At the DFT-PBEsol level, orthorhombic Zn2Cd2SSe2Te (space group Amm2, No. 38) shows a formation energy of -0.54 eV per atom.
At the DFT-PBEsol level, the P_S defect in trigonal plutonium(III) oxysulfide (Pu2O2S) (space group P-3m1, No. 164) (1 out of 6) shows a substitution energy of 1.37 eV.
At the optB86b-vdW level, a neutral Ca vacancy in Ca3Ni4Si4 (space group I-43m) (33-atom cell, from the pure elements) (remark: doubtful: it includes the strain energy of another functional's geometry) shows a formation energy of 2.41 eV.
At the DFT-HSE06 level, orthorhombic Ta4Nb5W (space group Amm2, No. 38) shows a formation energy of -0.01 eV per atom.
At the DFT-r2SCAN level, Fr3KBr3Cl (space group Amm2) shows a volume of 46.7 Å³ per atom.
According to DFT-HSE06, the Hf_Zr^{0} defect in rhombohedral HfZr2V2N5 (space group R-3m, No. 166) (cell size N_atoms = 40) has a net spin moment of the cell of 16.04 μB and a largest spin moment on one atom of 1.975 μB.
At the DFT-r2SCAN level, the P_C defect in hexagonal V4SnC2Se (space group P-6m2, No. 187) (1 out of 8) shows a density of states within about 0.4 eV of the Fermi level of 0.686 states/eV per atom.
At the N12 level, rhombohedral scandium(II) oxide (ScO) (space group R-3m, No. 166) (remark: doubtful: it includes the strain energy of another functional's geometry) shows a formation energy of -2.82 eV per atom.
At the MS-PBEl level, a (11-20) thin film of ZrTa2WC4 (approximately 8 Å thick, with Hf on the outermost Ta sites) shows a density of states within about 0.2 eV of the Fermi level of 0.378 states/eV per atom.
According to DFT-PBEsol, the (10-10) surface of hexagonal Y3Ir2NiAl3 (space group P-62m, No. 189) (slab thickness = 17.9 Å) has a work function of 3.17 eV.
At the r2SCAN+D3(BJ) level, a two-dimensional (2D) nanosheet of orthorhombic WMoS3Se (space group Pmn21, No. 31) (1 monolayer) (remark: doubtful) shows a hole mass (harmonic mean over directions) of 0.489 m_e.
According to DFT-HSE06, orthorhombic Li2MnBr4 (space group Cmmm, No. 65) has a calculated widest gap near the Fermi level of 4.446 eV, a calculated gap between filled and empty levels of 4.446 eV and a largest spin moment on one atom of 4.662 μB.
According to DFT-r2SCAN, orthorhombic CaZn2GaAl (space group Imm2, No. 44) has a formation energy of -0.38 eV per atom.
At the DFT-HSE06 level, the (11-20) surface of rhombohedral NiAgCu4Al2 (space group R3m, No. 160) (slab thickness = 10.3 Å) (remark: doubtful) shows a density of states within about 0.2 eV of the Fermi level of 0.280 states/eV per atom.
According to DFT-HSE06, the V_S^{0} defect (site 3 of 5) in monoclinic MgZn5S5Se (space group Pm, No. 6) (24-atom supercell, referenced to the pure elements) has a formation energy of 4.13 eV.
At the DFT (LDA) level, hexagonal CaCdPb (space group P-62m, No. 189) shows a density of states within about 0.2 eV of the Fermi level of 0.222 states/eV per atom.